{"compound": "ZrMn6Ga6", "space_group": "Amm2, no. 38", "method": "DFT (r2SCAN)", "net magnetization [μB per atom]": 0.0}
{"compound": "CdFeO3", "space_group": "Cm", "method": "DFT (r2SCAN)", "net magnetization [μB per atom]": 0.0}
{"compound": "Mn2FeBe3", "space_group": "C2/m", "method": "DFT (r2SCAN)", "net magnetization [μB per atom]": 1.2}
{"compound": "La2HgO4", "space_group": "C2/m, no. 12", "method": "DFT (r2SCAN)", "net magnetization [μB per atom]": 0.0}